Simulation summary

Compound, System, Method, Remark, "Franck–Condon shift dFC in charge state -1, from the geometry of charge state -2 [eV]", Dimensionless Huang–Rhys coupling constant S for the defect relaxing in charge state -1 from its charge -2 geometry, Effective vibrational energy ħΩ of the charge -1 state along the -1/-2 configuration coordinate [meV], "Franck–Condon shift dFC in charge state -2, from the geometry of charge state -1 [eV]", Dimensionless Huang–Rhys coupling constant S for the defect relaxing in charge state -2 from its charge -1 geometry, Effective vibrational energy ħΩ of the charge -2 state along the -1/-2 configuration coordinate [meV]
cubic diamond (C), "point defect Na_C, net spin 2 μB at charge -1 and 1 μB at charge -2", HSE06 hybrid DFT, the spin is unsure; such values missed their lab check, 0.10, 2.5, 39, 0.10, 2.5, 39
zinc-blende BN, "point defect N_B, net spin 1 μB at charge -1 and 0 μB at charge -2, in a metastable form at charge -1", r2SCAN meta-GGA, such values missed their lab check, 0.64, 8.0, 69, 0.81, 9.2, 80